Calculations on rutile-phase TiO2 containing 1 Mg and 2 Sb in place of Ti atoms per 8 formula units (stress-free orthorhombic cell (Imm2), most stable ordering examined, axes of the rutile prototype with a ≤ b) with r²SCAN+rVV10 (remark: not checked against measurements; the cell is polar, so this may be a frozen ferroelectric's response; undoped rutile TiO2 comes out much too soft; includes local shifts around the defects) yield an ionic polarisation using formal charges of 4.9 μC cm⁻². Calculations on the aqueous cleavage of the B-N bond of B(OH)2-NHB(NH2)2 (a cluster model of boron nitride) by HF (3 further explicit waters, etchant at 1 mol/L, associative path) with DLPNO-CCSD(T)/CBS//B3LYP-D4 plus ωB97M-V/SMD solvation (remark: this method missed its lab check) yield a ΔG‡ at 25 °C (maximum rise in G from the reactants or any prior minimum) of 69.3 kJ/mol and a log10(k_Eyring/s⁻¹) per bond at 25 °C with 1 mol/L etchant of 0.7. With rev-vdW-DF2, we obtain for SiHI3(ads) on hex. MoSi2(10-11) (Si-term.) a length of the longest I-Si bond within the adsorbed species of 2.47 angstrom and a silicon–hydrogen bond length in the adsorbate of 1.48 angstrom. Calculations on migration of the nitrogen interstitial in 4H-SiC in P63mc (path: the lowest for long-range travel within one plane, charge 0) with r²SCAN (remark: a rival form or path lies close; the supercell may bias an open shell's anisotropy; not checked against measurements) yield a lowest principal component of the activation elastic dipole tensor, transition state minus the orientation average of the ground state (positive if the crystal expands) of -8.8 eV, an intermediate principal value of the saddle-point elastic dipole tensor relative to the orientation-averaged ground state (positive = expansive) of -7.4 eV and a largest principal value of the saddle-point elastic dipole tensor relative to the orientationally averaged ground-state dipole tensor (positive for lattice expansion) of 12.5 eV. With binary-encounter-Bethe (BEB) theory on Hartree-Fock orbitals with an ωB97M-V threshold, we obtain for gaseous SbI2 (name: antimony diiodide) (remark: not checked against measurements) a maximum of the total ionization cross section σ_ion(E) for electron collisions of 15.3 Å² and an electron kinetic energy at the ionisation cross-section peak (E_peak) of 52 eV. With r²SCAN+rVV10//rev-vdW-DF2, we obtain for dissociation of adsorbed N2 into 2 adsorbed N atoms on Ni/Si-terminated NiSi(111) (remark: not checked against measurements) a reaction energy relative to isolated adsorbed species, without coadsorbate interactions of -1.26 eV. With r²SCAN, we obtain for an O atom (bonded to 2 In and 2 Ga; 3.56 Å from the defect) at interstitial H (charge -1; as H on metal; nearest metals Zn at 1.6 Å, In at 2.3 Å, In at 2.6 Å, Ga at 3.4 Å and In at 3.6 Å) in amorphous indium gallium zinc oxide with an atomic ratio of In:Ga:Zn = 2:2:1 (remark: not checked against measurements; a learned potential made the glass; usually not the lowest form at this charge; without the cell's charged background, about 0.2 eV higher per unit of positive charge; with the core hole its sign may differ) an initial-state O 1s binding energy relative to the average for oxygen in the defect-free film of -0.03 eV and an initial-state chemical shift of the O 1s XPS binding energy from the same atom's defect-free value of -0.18 eV. Calculations on v_N in B1 ZrN with r²SCAN (remark: not checked against measurements) yield an elastic dipole P, with Pij = P δij (positive for expansion of the host) of 0.4 eV. Calculations on the reaction O-H* + SiCl4 → O-SiCl3* + HCl (first ligand exchange) on m-ZrO2(-111) surface hydroxylated with 4.5 bridge-bonded OH per nm² (surface cell area 1.33 nm²) with ωB97M-V//r²SCAN+rVV10 (remark: r2SCAN+rVV10 missed its lab check on barriers; the products lie above the transition state; the saddle covers only part of the step) yield a ΔE‡ (from the adsorbed state) of 0.70 eV, a relative energy of the transition state (zero = separated reactants) of -1.33 eV and an overall barrier height, largest energy difference between any state and a later, higher one, counting desorption of 0.78 eV. Calculations on Ir cluster with 4 atoms on Rh(111) (unreacted with the surface) with GGA-PBEsol (remark: the same calculation in r2SCAN+rVV10 missed its lab check) yield an energy of the heaped or upright form less the flat-lying form of 0.76 eV. Calculations on an O atom (bonded to 2 Ga and 1 Zn; 3.09 Å from the defect) at an O vacancy holding one H (charge +1; as H on metal; the missing O was bonded to 3 Ga; nearest metals Ga at 1.8 Å, Ga at 2.0 Å, Ga at 2.0 Å, Zn at 3.2 Å and Ga at 3.4 Å) in amorphous gallium zinc oxide with an atomic Ga:Zn ratio of 5:1 with r²SCAN (remark: not checked against measurements; a learned potential made the glass; includes a lasting rearrangement of the glass; without the cell's charged background, about 0.2 eV higher per unit of positive charge; with the core hole its sign may differ) yield an initial-state O 1s binding energy relative to the average for oxygen in the defect-free film of -0.60 eV and an initial-state chemical shift of the O 1s XPS binding energy from the same atom's defect-free value of -0.42 eV. With GGA-PBEsol, we obtain for Co in P63/mmc (uniaxial tension along [2-1-10] superimposed on a constant hydrostatic tensile stress of 2 GPa, other stress components relaxed, stress and strain relative to the hydrostatic state) a net magnetic moment M per 2-atom cell at tensile strain ε = 8.4% of 3.23 μ_B and a net magnetic moment M per 2-atom cell at tensile strain ε = 10% of 3.25 μ_B. With r²SCAN ΔSCF on r²SCAN+rVV10 geometries, we obtain for a C atom (in CO; bonded to O, and to 3 Ru of the surface) of the adsorbed product of the step Ru(dmbd)(CO)3 → Ru(dmbd)(CO)2* + CO* (dmbd = 2,3-dimethylbutadiene) on adsorbate-free Ru (0001) facet (surface coverage 0.99 nm⁻²) (remark: its lab check passed, but had no case like this; the product may have lower forms) a C 1s core-level binding energy (CLBE, Fermi-level reference, aligned to one measured peak) of 284.98 eV. Calculations on the reaction H(g) + Cl* → HCl(g) (abstraction by a radical) at a surface Si atom on Cl-covered Si(001)-2×1, strained by −1.5% in its plane (2.29 nm² cell) with transition-state theory on rev-vdW-DF2//r²SCAN+rVV10 (remark: r2SCAN+rVV10 missed its lab check on barriers) yield a log10(rate/s⁻¹) per free site from the gas at 1 Torr, 400 °C of 5.3 and a log10(rate/s⁻¹) per free site from the gas at 1 Torr, 600 °C of 5.4. Calculations on an O atom (bonded to 2 In and 1 Ga; to 3 In and 1 Ga without the defect; 2.13 Å from the defect) at an O vacancy holding one H (charge +1; as H on metal; the missing O was bonded to 4 In; nearest metals In at 2.1 Å, In at 2.2 Å, In at 2.3 Å, In at 3.0 Å and Ga at 3.3 Å) in amorphous indium gallium oxide with an atomic In:Ga ratio of 3:1 with LAK on r²SCAN geometries (remark: such values missed their lab check; a learned potential made the glass) yield a ¹⁷O quadrupole coupling C_Q (eQV_zz/h) of 3.01 MHz. With r²SCAN, we obtain for interstitial H near the interface of Al2O3 on GaN(0001) (3.5 Å into the GaN from interface 2, the N face, (000-1), of GaN against Al2O3, bonded to 1 N at charge +1, bonded to 3 Ga at charge -1) (remark: one site in one model; a metastable level in HSE06; the H stays a proton, with its electrons on the stack's own atoms; its depth differs with its charge; the same calculation in HSE06 missed its lab check) an energy of the 0/-1 transition level relative to the valence-band edge of GaN of 1.30 eV. Calculations on a Zn atom (bonded to 4 O at 1.89 to 2.13 Å) in amorphous indium gallium zinc oxide with an atomic ratio of In:Ga:Zn = 4:2:3 (sample 3, generated by quenching, no defect introduced) with LAK on r²SCAN geometries (remark: such values missed their lab check; a learned potential made the glass) yield a ⁶⁷Zn quadrupolar coupling constant C_Q of 32.2 MHz. With PBE0-D3(BJ)/SMD//B3LYP-D4, we obtain for the oxidative attack of H2O2 on the Si–Si bond of Si(SiH3)F2–SiH3 (a cluster representing silicon) in water (multistep oxidation in 1 M etchant with 3 extra explicit solvent waters) (remark: this method missed its lab check) a ΔG‡ at 25 °C (maximum rise in G from the reactants or any prior minimum) of 53.1 kJ/mol and a log10(k_Eyring/s⁻¹) per bond at 25 °C with 1 mol/L etchant of 3.5. With r²SCAN+rVV10, we obtain for the etch step (*O)2Si(OH)2 + H2O(g) + NH3(g) → (*O)Si(OH)3 + *OH + NH3(g) (H2O breaking the Si-O back bond, with NH3 as the proton's relay; once the site has reacted with 1 H2O) on α-cristobalite SiO2(101) with 4.9 single silanols per nm² (1.63 nm² cell) a zero-point correction ΔE_ZPE to the adsorption energy of the co-adsorbed reactant pair of 0.22 eV and a zero-point energy correction to the reaction energy from separated reactants to separated products of 0.12 eV. With r²SCAN on r²SCAN+rVV10 geometries, we obtain for reacted NH (turned into H3N2 (with NH2 from the slab, on Si)) on β-Si3N4(0001) surface with 6.0 NH2 and 6.0 NH groups per nm² (surface coverage 0.67 nm⁻²) (remark: other products may be lower) a change in the vacuum energy level from the adsorbate-free to the adsorbate-covered surface of -0.02 eV. With HSE, we obtain for B_As in As2Se3 in C2/m (4i site, CN = 6 (Se), mean d = 2.69 Å) a r_min(B–Se), charge state q = 0 of 2.05 angstrom, a magnitude of the B displacement from its lattice site for defect charge 0 of 0.81 angstrom, a r_min(B–Se), charge state q = -2 of 2.04 angstrom and a magnitude of the B displacement from its lattice site for defect charge -2 of 0.83 angstrom. With binary-encounter-Bethe (BEB) theory on Hartree-Fock orbitals with an ωB97M-V threshold, we obtain for gaseous IrCl3(OH) (name: trichloro(hydroxo)iridium) (remark: not checked against measurements; its ionization threshold is unsure; Hartree-Fock's electronic state may differ from DFT's) a total ionisation cross section σ_ion for 100 eV electrons of 14.2 Å², a total ionisation cross section σ_ion for 200 eV electrons of 11.5 Å², a total ionisation cross section σ_ion for 500 eV electrons of 6.89 Å² and a total ionisation cross section σ_ion for 1000 eV electrons of 4.21 Å². Calculations on the reaction Mo(MeCp)(CO)2(NO) → Mo(MeCp)(CO)2* + NO* (Mo(MeCp)(CO)2(NO) = dicarbonyl(methylcyclopentadienyl)(nitrosyl)molybdenum) on clean C54-TiSi2(001) (1.57 nm² surface unit cell) with RPBE//r²SCAN+rVV10 (remark: not checked against measurements; the slab has a lower form) yield a ΔE, separated reactants → adsorbed products of -2.56 eV. With r²SCAN+rVV10//rev-vdW-DF2, we obtain for MoO(EtCp) adsorbed on Mo(110) (remark: the same calculation in rev-vdW-DF2 missed its lab check) an E_form using solid Mo and CH4, H2O and H2 gases as references of 4.45 eV. With B2GP-PLYP-D3(BJ)//ωB97X-D3(BJ), we obtain for the gas-phase dissociative ionization e⁻ + SiMe2(OMe) → SiMe(OMe)⁺ + CH3 + 2 e⁻ (remark: not checked against measurements) a 0 K thermochemical threshold energy of 9.98 eV. Calculations on a Hf atom (bonded to 4 O) of gaseous tetraisopropoxohafnium (Hf(OiPr)4) (isolated gas-phase molecule) with PBEsol ΔSCF on r²SCAN+rVV10 geometries (remark: its lab check passed, but lacked some of these elements; less sure for a transition metal in a compound) yield a Hf 4f7/2 CLS relative to Hf coordinated to 4 Cl in an isolated HfCl4 molecule of -2.99 eV. Calculations on OH⁻-induced splitting of Ti(OH)3-OTi(OH)3 (TiO2 model cluster) at its Ti–O bond under aqueous conditions (microsolvated by 3 additional H2O, c(etchant) = 1 mol/L, bond hydrolysis) with r²SCAN-D4/SMD//B3LYP-D4 (remark: this method missed its lab check; the metal has fewer neighbors than in many solids, so may react far more easily than its film; the metal may hold too few waters; ωB97M-V's barriers on metals are below measured ones; forms with a further bridge, which can be much lower, were left out) yield a ΔG‡ at 25 °C (maximum rise in G from the reactants or any prior minimum) of 36.6 kJ/mol and a log10(k_Eyring/s⁻¹) per bond at 25 °C with 1 mol/L etchant of 6.4. Calculations on the (N_O–Si_Ga) defect complex in ZnGaInO4 in P2/m (Ga and Zn ordered in rows, charge 0, on the O site with 2 Ga at 1.90 Å and 2 Zn at 1.99 to 2.34 Å, atom: N with 1 Si at 1.70 Å, 1 Ga at 1.93 Å and 2 Zn at 1.98 to 2.18 Å, part of the defect) with r²SCAN ΔSCF (remark: such values missed their lab check) yield a N 1s binding energy minus that of nitrogen substituting for oxygen in charge state -1 of 0.78 eV, an initial-state term of ΔEB(N 1s) (reference: N on the O site, defect charge -1) of 0.54 eV and a final-state component of the N 1s CLS (vs. N_O with q = -1) of 0.24 eV. With r²SCAN+rVV10, we obtain for a freestanding HfO2 membrane with (001) faces and 6 cation layers, derived from the polar oIII polymorph (Pca2_1) (polar c direction, ε∥ = +1.5% (biaxial), both faces bare, their signs taken from the polarization as cut) (remark: not checked against measurements; the film left that phase as it relaxed, and what it became depends on the search) a layer-averaged cation Bader charge (cation layer 1, numbered from the positive face of the polarisation) of 2.59 e, a layer-averaged cation Bader charge (cation layer 2, numbered from the positive face of the polarisation) of 2.65 e, a layer-averaged cation Bader charge (cation layer 3, numbered from the positive face of the polarisation) of 2.65 e, a layer-averaged cation Bader charge (cation layer 4, numbered from the positive face of the polarisation) of 2.65 e, a layer-averaged cation Bader charge (cation layer 5, numbered from the positive face of the polarisation) of 2.65 e and a layer-averaged cation Bader charge (cation layer 6, numbered from the positive face of the polarisation) of 2.59 e. With r²SCAN-D4//ωB97X-D3(BJ), we obtain for the CoCl2 + H2O dissociation channel of the isolated CoCl2(OH2) molecule (remark: not checked against measurements) a bond strength (BDE, 0 K) of 0.67 eV. With r²SCAN-D4//ωB97X-D3(BJ), we obtain for the gas-phase ion-pair formation e⁻ + ZnEt(NCO) → Zn(NCO)⁻ + C2H5⁺ + e⁻ (remark: not checked against measurements) a 0 K thermochemical threshold energy of 8.98 eV. Calculations on Cl on N's site in BN in F-43m with G0W0 from r²SCAN + r²SCAN relaxation energies (remark: the host's gap may be too narrow; not converged with the cell's size; not checked against measurements) yield a trap level Et − Ev (0/+) of 5.53 eV.